Simulation summary

When As on the P site in InNb4C2P (space group P-6m2) (1 in 4) is calculated with DFT-PBEsol, the substitution energy is 0.78 eV.